Calculated properties

r2SCAN predicts that fluorine at an interstitial site complexed with oxygen at an interstitial site (F$_{\mathrm{i}}$–O$_{\mathrm{i}}$) in diamond-cubic germanium (space group #227) (at the measured lattice, charge -1, Cs symmetry, atom: the defect's F, with 4 Ge and 1 O as neighbours) (remark: the cell may be too small) has a largest wavenumber from the one-atom partial Hessian (rest of the lattice frozen) of 227 cm-1, a single-atom vibrational frequency along the axis of intermediate stiffness with all other atoms frozen of 211 cm-1 and an Einstein wavenumber along the softest principal axis (all other atoms fixed) of 176 cm-1.

r2SCAN gives a substitutional boron impurity at the carbon site complexed with a carbon vacancy defect (B$_{\mathrm{C}}$–Vac$_{\mathrm{C}}$) in 3C-carborundum (space group #216) (3C polytype, charge +1, Cs symmetry, atom: the defect's B, with 4 Si as neighbours) a largest wavenumber from the one-atom partial Hessian (rest of the lattice frozen) of 847 cm-1, a single-atom vibrational frequency along the axis of intermediate stiffness with all other atoms frozen of 820 cm-1 and an Einstein wavenumber along the softest principal axis (all other atoms fixed) of 711 cm-1.

r2SCAN gives a substitutional nitrogen impurity at the oxygen site complexed with an oxygen vacancy defect (N$_{\mathrm{O}}$–Vac$_{\mathrm{O}}$) in hafnon (hafnium(IV) silicate) (charge +3, C1 symmetry, atom: the defect's N, with 1 O, 1 Si and 2 Hf as neighbours) a largest wavenumber from the one-atom partial Hessian (rest of the lattice frozen) of 708 cm-1, a single-atom vibrational frequency along the axis of intermediate stiffness with all other atoms frozen of 577 cm-1 and an Einstein wavenumber along the softest principal axis (all other atoms fixed) of 463 cm-1.

r2SCAN predicts that a substitutional aluminum impurity at the yttrium site complexed with interstitial oxygen (Al$_{\mathrm{Y}}$–O$_{\mathrm{i}}$) in cubic yttrium(III) oxide (space group #206) (charge +2, C1 symmetry, atom: the defect's Al, with 5 O as neighbours) has a largest wavenumber from the one-atom partial Hessian (rest of the lattice frozen) of 503 cm-1, a single-atom vibrational frequency along the axis of intermediate stiffness with all other atoms frozen of 432 cm-1 and an Einstein wavenumber along the softest principal axis (all other atoms fixed) of 370 cm-1.